| Compound | Space group | Case | Method | Remark | Maximum spin magnetic moment on a single atom [μ_B] |
|---|---|---|---|---|---|
| trigonal GaAl5P6 | P3m1 | neutral aluminum vacancy (site 3 of 5), 36 atoms per supercell | r2SCAN meta-GGA | - | 0.307 |
| tetragonal TiBrCl | P4/nmm | - | HSEsol | - | 1.740 |
| SnF4 | I4/mmm | O substituting for F (1-fold site), under +0.8% of biaxial strain in the (001) plane, 25% O | r2SCAN+D3(BJ) | doubtful: differences from other cells or methods may come from unequal k-meshes, smearings or other settings | 0.577 |
| TiFeI6 | R3 | sheet, 2 layers | r2SCAN+rVV10 | - | 3.576 |
| cubic Co3Au(111) slab | Pm-3m | 4.2 Å thin film | DFT (PBEsol) | - | 1.829 |
| InGa3N4 | P3m1 | neutral In vacancy, 32-atom cell | r2SCAN meta-GGA | - | 0.510 |
| trigonal GdLaO3(11-20) slab | P3m1 | 7.6 Å thin film | DFT (PBEsol) | - | 6.773 |
| monoclinic MgP2TiS6 | C2 | - | r2SCAN meta-GGA | not the ground state | 1.258 |
| rhombohedral TiAlO3 | R3c | - | HSE03 | - | 0.702 |
| rhombohedral NaCrSe2(11-20) slab | R-3m | 7.6 Å thin film | revPBE | - | 2.885 |
| tetragonal BaCuCoAs2(100) slab | I-4m2 | 4.1 Å thin film | DFT (PBE) | doubtful | 0.139 |
| monoclinic SnSi4C5 | Cm | neutral silicon vacancy (site 3 of 4), 30 atoms per supercell | DFT (PBEsol) | - | 0.191 |
| MgZn3Te4 | P-43m | neutral H interstitial, 32-atom cell | HSEsol | - | 0.223 |
| rhombohedral NaCrSSe | R3m | - | DFT (PBE) | - | 2.811 |
| MgZn2Te3 | P3m1 | neutral Zn vacancy (site 4 of 4), 36-atom cell | DFT-LDA | - | 0.009 |
| HfSnMoS6 | - | antimony-for-tin substitution in a sheet, 1 of 4 replaced | DFT (PBEsol) | doubtful | 0.400 |
| orthorhombic AsVO4 | Cmcm | - | revTPSS | - | 1.804 |
| rhombohedral chromic bromide | - | two-dimensional structure, number of layers: 1 | rev-vdW-DF2 | - | 2.904 |
| tetragonal Tl2CrMnCl6 | P4/mmm | - | HSE06 hybrid DFT | - | 4.577 |
| monoclinic Ti3VO8 | Cm | - | DFT (PBEsol) | - | 0.656 |
| rhombohedral KTiPBr(11-20) slab | R3m | 5.7 Å thin film | DFT-LDA | doubtful: the cells may differ in a second way, such as a distortion that only some of them made, so their differences needn't come from the stated change | 0.478 |
| PbBiFeTiO6 | Imm2 | - | BLYP | - | 3.509 |
| cubic MnPtSb(110) slab | F-43m | 6.6 Å thin film | BLYP | - | 3.894 |
| tetragonal Mg3MnTe4 | P-4m2 | - | DFT (PBE) | - | 4.165 |